First-principles data

At the one-shot HSE06 on r2SCAN+rVV10 orbitals and geometries level, a slab model of the orthorhombic Pca21 Hf<sub>0.5</sub>Zr<sub>0.5</sub>O<sub>2</sub> (010) surface (free-standing, 6 cation layers) (polar axis c, Hf and Zr in alternate planes, 2×1 cell, bare, doped with 1 Sr for Hf and 1 O vacancy per 53 Å² cell, dopants in the outermost cation layer) (remark: not checked against measurements) shows a solution energy (taking up rock-salt SrO and giving off monoclinic HfO2) of -1.118 eV per Sr.